DFT results

At the rev-vdW-DF2 level, SiH4(ad) on a Ru(0001) slab preloaded with 1.9 acac ligands per nm² (1.59 nm² cell, acac: acetylacetonate) (remark: an adsorbed state may be short-lived; it may split as it lands) shows a shortest H-Ru distance (adsorbate H, surface Ru) of 1.83 Å and a r_max(Si–H), adsorbate-internal bonds of 1.52 Å.